Simulation summary

r2SCAN meta-GGA run on low-density a-InGaZnO4 (ρ = 4.75 g/cm³), O atom (bonded to 1 In, 1 Ga and 1 Zn; to 1 In, 1 Ga and 2 Zn without the defect; 2.56 Å from the defect) at an O vacancy (charge 0; the missing O was bonded to 1 In, 1 Ga and 1 Zn; nearest metals In at 1.6 Å, Ga at 1.7 Å, Zn at 1.8 Å, In at 3.7 Å and Zn at 4.0 Å) (remark: such values missed their lab check; a learned potential made the glass; the sign means little, as η is near 1) finished: C_Q (e²qQ/h) of ¹⁷O = -4.74 MHz, ηQ = 0.94